Q: What does r²SCAN give for a (101)-oriented Ta5Rh4Pd surface (space group P4/mmm, #123) (film 5.6 angstroms in thickness)?
A: The γ_surf is 2.73 J/m2.

Q: What does PBEsol+SOC give for GaFeN2 (space group P-4m2)?
A: The DOS near EF (about ±0.4 eV) is 0.662 states/eV per atom.

Q: What does r2SCAN+D3(BJ) give for a (010)-oriented InGa3N2As2 surface (space group Cm, #8) (film 9.0 angstroms in thickness)?
A: The calculated direct band gap is 0.374 eV.

Q: What does AM05 give for a neutral Te vacancy (next to 2 Cd and 2 Hg) in CdHg2SeTe2 (space group Imm2) (30-atom cell, from the pure elements) (remark: doubtful: it includes the strain energy of another functional's geometry)?
A: The defect formation energy is 1.93 eV.

Task: estimate the HSE result for the (110) surface of Sc5Ag4Zn (space group P4/mmm) (9.5 Å film).
Answer: DOS near EF (about ±0.2 eV) 0.761 states/eV per atom

Q: What does GGA-PBEsol give for CaPd2NiGa4 (space group R-3m, #166) (remark: without LO-TO splitting)?
A: The top zone-centre optical mode is 206 cm⁻¹.

Task: estimate the HSE result for the (110) surface of quaternary Heusler MnRhCoSn (space group F-43m) (6.4 Å film).
Answer: DOS near EF (about ±0.2 eV) 0.423 states/eV per atom, degree of spin polarisation around EF 4.60 % and largest on-site spin moment 4.300 μ_B

Task: estimate the HSE result for a (11-20)-oriented CaAgF3 surface (space group R3c, #161) (film 5.9 angstroms in thickness).
Answer: γ_surf 0.36 J/m2

Q: What does TASK give for a neutral fluorine self-interstitial (F_i) in FrAgGeF6 (space group P312, #149) (simulation box of 27 atoms)?
A: The total spin moment ms of the cell is 0.995 μ_B and the largest on-site spin moment is 0.333 μ_B.

Q: What does r²SCAN give for a (101)-oriented Sc5AuCu4 surface (space group P4/mmm, #123) (film 12.7 angstroms in thickness)?
A: The work function Φ is 3.60 eV.

Task: estimate the GGA-PBEsol result for Au7Ag3 (space group P-1, #2).
Answer: DOS near EF (about ±0.4 eV) 0.259 states/eV per atom

Task: estimate the SevenNet-l3i5 (machine-learned potential) result for Mg2Pd5Ag2Au3 (space group C2/m, #12).
Answer: arithmetic mean of the Voigt and Reuss shear moduli 35.61 GPa, E_VRH 97.04 GPa, maximum phonon frequency at Γ (simulation cell) 232.3 cm⁻¹, ΔE_mix vs. C2/m Mg2Pd5Au5 and C2/m Mg2Pd5Ag5 -25.94 meV/atom, polycrystalline Poisson's ratio ν (Hill average) 0.363 and longitudinal wave velocity of the polycrystalline aggregate 3.791 km s⁻¹

Q: What does GW (G0W0@r2SCAN) give for Zn3STe2 (space group P63mc, #186)?
A: The calculated largest energy gap near the Fermi level is 1.520 eV and the calculated E_gap (HOMO-LUMO) is 1.520 eV.

Q: What does MS1 give for a neutral silicon-on-titanium antisite (SiTi) in TiSi4C5 (space group Imm2, #44) (50-atom cell, μi = μi(pure element)) (remark: doubtful: it includes the strain energy of another functional's geometry)?
A: The defect formation energy is -0.84 eV.

Q: What does HSE12s+SOC give for the (100) surface of Ba2MgF6 (space group I4/mmm) (8.0 Å film)?
A: The EA is 1.17 eV.

Task: estimate the PET-OMat-S+D3(BJ) (machine-learned potential) result for the (010) surface of In2Ga3P2Sb3 (space group Cm) (6.4 Å film).
Answer: γ_surf 0.67 J/m2